DFT results

With hybrid DFT (HSE06), we obtain for LuPa2O6 (lutetium protactinium oxide) (space group Immm) a maximum absolute local magnetic moment on Pa (atomic-sphere integration) of 0.40 Bohr magnetons. With r2SCAN+U, we obtain for MnNbMoO6 (manganese niobium molybdenum oxide) (space group P42nm) an electron density-of-states effective mass of 6.3 m₀, a N_C (300 K) of 3.9e+20 cm^-3, an energy separation to the next conduction band of the same spin of 0.00 eV, an effective hole mass of 1.6 m₀, a m_dh* of 5.0 m₀ and an effective density of states in the valence band at 300 K of 2.8e+20 cm^-3. With DFT (r2SCAN), we obtain for YMo6Se4S4 (space group P1) (remark: metallic, and in good metals electrons carry most of the heat) a Pugh's ratio B/G of 2.34, a longitudinal elastic wave velocity (v_l) of 4.05 km/s, a speed of sound (transverse waves) of 2.11 km/s, a Debye velocity of 2.37 km/s, a Debye temperature (Θ_D) of 260 K and a minimum lattice thermal conductivity κ_min of 0.63 W m-1 K-1. Calculations on Rb3CaSn2Cl9 (rubidium calcium tin chloride) (space group P-3m1) with r2SCAN+rVV10 yield a mean atomic volume of 32.5 Å³/atom. Calculations on La2Cu4AgSn3 intermetallic (space group P-4m2) with DFT (r2SCAN) yield an unscreened Drude ħω_p of 4.06 eV, a smallest principal value of unscreened ħω_p of 3.13 eV, a lowest volume plasmon energy E_p of 12.69 eV, a solar absorptance α_s (opaque) of 44 %, a daylight transmittance of a 10 nm film of 30 % and a spectral width of the hyperbolic regime of 0.00 eV. With DFT (r2SCAN), we obtain for Li2RuO4 (space group P4122) a local magnetic moment on Ru of 0.93 Bohr magnetons. With r2SCAN + SOC, we obtain for Ag2CdF4 (silver cadmium fluoride) (space group Cmmm) a SOC-induced valence-band spin splitting of 0.00 meV, a coefficient α of the SOC-induced valence-band spin splitting of 0.00 eV Å, a spin-splitting energy ΔE (CB) of 0.00 meV and a conduction band spin splitting parameter α_c of 0.00 eV Å. With r2SCAN+rVV10 shifted to the HSE06 gap, we obtain for KNa2BiCl6 (potassium sodium bismuth chloride) (space group R3) an ordinary index n_o at 589 nm (E ⊥ c) of 1.83 and a c-axis refractive index at 589 nm of 1.81. With DFT (r2SCAN), we obtain for MnTeS (space group F-43m) an electric field gradient V_zz at S of -2.47 ×10²¹ V/m², a η_Q(S) of 0.05, a S quadrupolar coupling constant C_Q (absolute value) of 4.15 MHz and a highest pure quadrupole resonance frequency of sulfur of 2.07 MHz. Calculations on ZnNiRhO4 (zinc nickel rhodium oxide) (space group Imma) with r2SCAN+U yield a NN Zn–O separation of 1.96 Å, a NN Rh–O separation of 1.98 Å and a NN Ni–O separation of 2.01 Å. With r2SCAN+rVV10, we obtain for Sn-119 Mossbauer data on BaSnAs2 (barium tin arsenide) (space group I-42d) an isomeric shift of Sn referred to CaSnO3 or SnO2 of 1.71 mm/s, an electric quadrupole splitting at the tin nucleus of -0.81 mm/s, an electric field gradient V_zz at Sn of 9.81 ×10²¹ V/m² and a η_Q(Sn) of 0.00. Calculations on FeAu2 (space group I4/mmm) with DFT (r2SCAN) yield a mean Bader charge on iron atoms of 0.77 e and a mean Bader charge on gold atoms of -0.38 e.